With r2SCAN+DMFT on the frontier bands at 600 K with J = 0 eV, we obtain for KTiTe2 [R-3m] (j: 0.0, bands: r2scan, kelvin: 600) a single-axis instantaneous local moment (frontier-band DMFT) of 1 μ_B.
Calculations on CaMoO3 [Pnma] (bands: r2scan, kelvin: 600) with r2SCAN+DMFT on the frontier bands at 600 K yield a single-axis instantaneous local moment (frontier-band DMFT) of 1.64 μ_B.
With r2SCAN+DMFT on the frontier bands at 600 K, we obtain for ZrMoO4 [I41/amd] a single-axis instantaneous local moment (frontier-band DMFT) of 1.99 μ_B.
Calculations on Y2Nb2O7 [Fd-3m] (bands: r2scan, kelvin: 600) with r2SCAN+DMFT on the frontier bands at 600 K yield a single-axis instantaneous local moment (frontier-band DMFT) of 0.99 μ_B.
With r2SCAN+DMFT on the frontier bands at 600 K, we obtain for corundum-type V2O3 [R-3c] (bands: r2scan, kelvin: 600) a single-axis instantaneous local moment (frontier-band DMFT) of 1.9 μ_B.
With r2SCAN+DMFT on the frontier bands at 600 K, we obtain for CrTi2O6 [P-421m] (bands: r2scan, kelvin: 600) a single-axis instantaneous local moment (frontier-band DMFT) of 1.99 μ_B.